Computed values

- ordered PtSi₀.₂₅Ge₀.₇₅ (Pm), biaxially strained by +0.5% in the (010) plane: PBEsol longest distance from Si to its first shell of neighbours 2.617 Å, strain normal to the (010) plane -0.621 %
- PbSiGe₂ (Pmm2), [100] axis strained uniaxially by -0.8%: PBEsol longest distance from Si to its first shell of neighbours 2.636 Å, mean transverse strain 0.213 %
- ordered SnGe₀.₅Si₁.₅N₄ (Pm), biaxially strained by -0.5% in the (001) plane: PBEsol longest distance from Si to its first shell of neighbours 1.788 Å
- CoPtNi₂Si₄ (Pm), biaxially strained by +2% in the (001) plane: r²SCAN longest distance from Si to its first shell of neighbours 2.650 Å, strain normal to the (001) plane -1.779 %